First-principles data

[PBEsol+SOC] L12 FePd3: N(E) within ~0.4 eV of EF = 1.042 states/eV per atom, largest single-site spin moment (m_max) = 3.245 μ_B, maximum absolute site-resolved orbital moment m_orb = 0.074 μ_B; vs experimental value: ordered moment 3 μB (Cu3Au (L1_2) type, ordered, for Fe, extrapolated to 0 K, neutron diffraction and magnetization)
[LDA] Sr2Pd4As3 in I-4m2, Au substituting for Pd (3-fold site), 1 in 20: N(E) within ~0.4 eV of EF = 0.422 states/eV per atom
[r²SCAN] Y2Ni12P7 in P-6, S substituting for P (3-fold site), 1 in 14: N(E) within ~0.4 eV of EF = 0.538 states/eV per atom
[TM] YAlGe in I4/mmm: N(E) within ~0.4 eV of EF = 0.425 states/eV per atom
[GGA-PBEsol] ZrNbZn6 in P4/mmm, V_Zn⁰ defect (next to 4 Nb and 8 Zn), 32-atom cell: N(E) within ~0.4 eV of EF = 0.600 states/eV per atom
[r²SCAN] Au3Cu13 in Amm2, Ga_Au defect (next to 2 Au and 10 Cu), 1 in 6: N(E) within ~0.4 eV of EF = 0.278 states/eV per atom
[AM05] Ba4GeP in P4/mmm, Cl_P defect, 1 in 4: N(E) within ~0.4 eV of EF = 0.689 states/eV per atom
[r2SCAN+rVV10] CoAg in P-3m1, Fe_Co defect (3-fold site), 6.25% Fe: N(E) within ~0.4 eV of EF = 0.612 states/eV per atom, largest single-site spin moment (m_max) = 3.100 μ_B
[GGA-PBEsol] CrPt2Al in P4/mmm, V_Pt⁰ defect, 32-atom cell: N(E) within ~0.4 eV of EF = 0.657 states/eV per atom, spin polarization around the Fermi energy = 35.20 %, total magnetization of the cell = 28.73 μ_B, largest single-site spin moment (m_max) = 3.183 μ_B
[AM05] La6Ir2CoAu in R3: N(E) within ~0.4 eV of EF = 0.806 states/eV per atom
[r²SCAN] Nb3WMn8 in P3m1: N(E) within ~0.4 eV of EF = 1.352 states/eV per atom
[HSE] Ni5InP in P4/mmm, Sb_P defect, 1 in 4: N(E) within ~0.4 eV of EF = 0.180 states/eV per atom
[r²SCAN] Sc2V3O8 in C2/m, N_O defect (next to 1 Sc and 2 V), 1 in 16: N(E) within ~0.4 eV of EF = 0.272 states/eV per atom, spin polarization around the Fermi energy = 99.17 %, total magnetization of the cell = 9 μ_B, largest single-site spin moment (m_max) = 1.431 μ_B
[HSE] Ca2IrRh3 in R-3m, Pt substituting for Ir, 1 in 4: N(E) within ~0.4 eV of EF = 0.517 states/eV per atom
[HSE] Sc5SiSe3S in Cm: N(E) within ~0.4 eV of EF = 0.365 states/eV per atom, enthalpy of mixing ΔH_mix from the I4/m end members Sc5SiSe4 and Sc5SiS4 = 6.928 meV per atom
[GGA-PBEsol] LaCuO3 in R-3c: N(E) within ~0.4 eV of EF = 0.263 states/eV per atom